Computed values

Within HSE, the H interstitial near the amorphous Al2O3/bixbyite In2O3(001) interface (2.1 Å inside c-In2O3 (bixbyite) from interface #1, 1 O neighbours at charge +1, 1 In neighbours at charge -1) (remark: one site in one model; one charge is only metastable; not converged with the cell's size; its depth differs with its charge; this method missed its lab check) is found to have a +1/-1 ionization level above the VBM of bixbyite In2O3 of 3.81 eV, a transition level below conduction band of bixbyite In2O3 (+1/-1) of -1.21 eV, a (+1/-1) charge transition level above the VBM of amorphous Al2O3 of 3.96 eV and a (+1/-1) charge transition level below the CBM of amorphous Al2O3 of 1.48 eV.